InAl3Sb2As2 in Cm, -0.8% biaxial strain in the (010) plane / PBEsol / lowest optical phonon at the zone centre (negative if imaginary): 33.67 cm⁻¹
ordered Sn<sub>0.25</sub>Si<sub>0.75</sub> in R-3m, #166, +3% biaxial strain in the (0001) plane, other dimensions held / CHGNet 0.3.0 (machine-learned potential) / lowest optical phonon at the zone centre (negative if imaginary): 40.21 cm⁻¹
ScCuSe<sub>2</sub> in R-3m, #166 / optPBE-vdW / lowest optical phonon at the zone centre (negative if imaginary): 65.53 cm⁻¹
BiRhI<sub>6</sub> in C2, #5 / rVV10 / lowest optical phonon at the zone centre (negative if imaginary): 19.76 cm⁻¹
TaPdGeSi in Pmn2<sub>1</sub>, #31 / HSE06 / lowest optical phonon at the zone centre (negative if imaginary): 63.41 cm⁻¹
La6TeS12 in R-3 / r²SCAN / lowest optical phonon at the zone centre (negative if imaginary): 59.83 cm⁻¹
wurtzite ZnSe in P63mc, -4.5% biaxial strain in the (10-10) plane, other dimensions held / PBEsol+D3(BJ) / lowest optical phonon at the zone centre (negative if imaginary): 30.42 cm⁻¹ / mean electronic relative permittivity: 7.135 / long-wavelength refractive index (mean over directions): 2.671; vs measured: unstrained ZnSe (F-43m): refractive index 2.62; unstrained ZnSe (phase not stated): electronic permittivity 5.9 (optical dielectric constant)
InRh<sub>2</sub>Si in P4/mmm, #123 / MACE-MPA-0 (machine-learned potential) / lowest optical phonon at the zone centre (negative if imaginary): 59.49 cm⁻¹
MnPd<sub>2</sub>In in Fm-3m, #225, -1.5% biaxial strain in the (001) plane / r²SCAN / lowest optical phonon at the zone centre (negative if imaginary): 105.6 cm⁻¹
SrCa<sub>2</sub>Si in P4/mmm, #123 / PBEsol / lowest optical phonon at the zone centre (negative if imaginary): 59.39 cm⁻¹
Sn2TiSe4Te2 in C2/m, at 1.5 GPa / rVV10 / lowest optical phonon at the zone centre (negative if imaginary): -71.77 cm⁻¹
InGaAlN<sub>3</sub> in P3m1, #156, at 5 GPa / r²SCAN / lowest optical phonon at the zone centre (negative if imaginary): 90.81 cm⁻¹ / mean lattice thermal conductivity at 300 K: 75.99 W/(m K) / lattice thermal conductivity across the c axis at 300 K: 91.39 W/(m K) / lattice thermal conductivity along the c axis at 300 K: 45.20 W/(m K) / mean lattice thermal conductivity at 300 K with a single isotope of each element: 78.43 W/(m K)
CsGaAsH in P3m1, #156, on the lattice of CsGaPH / r²SCAN / lowest optical phonon at the zone centre (negative if imaginary): 68.81 cm⁻¹ / mean electronic relative permittivity: 6.783 / long-wavelength refractive index (mean over directions): 2.604
ZrAgGa<sub>2</sub> in P4/mmm, #123 / HSE06 / lowest optical phonon at the zone centre (negative if imaginary): 93.48 cm⁻¹
Cu2InGaSe2Te2 in C2, -3% biaxial strain in the (001) plane / r²SCAN / lowest optical phonon at the zone centre (negative if imaginary): 51.76 cm⁻¹
VMnGa2 in F-43m, on the lattice of VMnAl2 / PBEsol / lowest optical phonon at the zone centre (negative if imaginary): 143.2 cm⁻¹